Sc4CSeS2 (Cccm); r2SCAN+D3(BJ)-ATM; computed band gap 0.00 eV